With DFT (PBEsol), we obtain for ZrWCoSi2 [I-4m2] (-1.5% isotropic strain within the (110) plane) an electronic DOS in a window of about ±0.2 eV centered on the Fermi energy of 0.864 states/eV per atom, a DOS spin polarization near E_F of -31.56 %, a max. atomic spin moment m_s of 0.768 μ_B, an energy relative to the unstrained structure of 7.310 meV per atom and an average in-plane stress (tensile positive) of -5.170 GPa. Calculations on CdInPS [R3m] (uniaxially strained by +2.4% along [0001]) with PBEsol0 yield a calculated lowest direct band-gap energy E_dir of 1.925 eV. Calculations on PbSnS3 [C2/m] (keeping the BaSnS3 lattice) with DFT (PBEsol) yield a lowest zone-centre optic mode frequency (negative when imaginary) of -52.04 cm⁻¹. With PBEsol+DMFT, we obtain for Zr2PdSb3 [P-4m2] a calculated energy band gap of 0.00 eV.